When B2 nickel monoaluminide (Pm-3m, No. 221) is calculated with PBEsol+DMFT, the maximum dynamically screened moment of a d shell in the paramagnetic state is 0.050 μ_B, the largest instantaneous d-shell moment m_inst is 0.930 μ_B and the quasiparticle mass renormalization is 1.158.